First-principles data

LaCa₃Si₈ (space group P-4m2) by r²SCAN → net spin moment 0.0 μB per atom
Ag₂SrGeS₄ (space group I-42m) by r²SCAN → net spin moment 0.0 μB per atom
beryllium diphosphide (BeP₂) (space group C2/c) by r²SCAN+rVV10 → net spin moment 0.0 μB per atom
Ga₂Cd₃Ge₃O₁₂ garnet by r²SCAN → net spin moment 0.0 μB per atom
GaAg₂BO₄ (space group Pc) by r²SCAN+rVV10 → net spin moment 0.0 μB per atom
Y₂SrS₄ (space group Pnma) by r²SCAN+rVV10 → net spin moment 0.0 μB per atom
HfSiTe (space group P4/nmm) by vdW-DF-cx → net spin moment 0.0 μB per atom
monoclinic dysprosia (space group C2/m) by r²SCAN0 (remark: 4f moments left out) → net spin moment 0.0 μB per atom
terbium monosulfide (TbS) (space group Pm-3m) by r²SCAN (remark: 4f moments left out) → net spin moment 0.3 μB per atom
Sn2P2S6 (space group R-3) by r²SCAN+rVV10 → net spin moment 0.0 μB per atom
Pb₃CaTe₄ (space group R-3m) by r²SCAN+rVV10 → net spin moment 0.0 μB per atom
Al₃MnHf₂ (space group R-3m) by r²SCAN → net spin moment 0.0 μB per atom
IrZr₃N (space group Cmcm) by r²SCAN+rVV10 → net spin moment 0.0 μB per atom
BaLaRh4 (space group F-43m) by r²SCAN → net spin moment 0.0 μB per atom
BiSb₂Te₃ (space group P-3m1) by r²SCAN+rVV10 → net spin moment 0.0 μB per atom
SnIn₂CdAs₄ (space group I-42m) by r²SCAN+rVV10 → net spin moment 0.0 μB per atom
Ruddlesden–Popper Ti₃Sr₄O₁₀ by r²SCAN+U+rVV10 → net spin moment 0.0 μB per atom
yttrium oxytelluride (Y₂O₂Te) (space group I4/mmm) by r²SCAN → net spin moment 0.0 μB per atom
Ni3RhSi4 (space group P21/m) by r²SCAN → net spin moment 0.0 μB per atom
TiFe14Al (space group Cmmm) by r²SCAN → net spin moment 2.1 μB per atom
Ti₂Al₂BaO₈ (space group P-3) by r²SCAN → net spin moment 0.0 μB per atom
Ta₂Mg₃O₈ (space group I4₁/a) by r²SCAN → net spin moment 0.0 μB per atom
Mo₄SrBa₃O₁₆ (space group P-4) by r²SCAN+U → net spin moment 0.0 μB per atom
1T-platinum diselenide by r²SCAN+rVV10 → net spin moment 0.0 μB per atom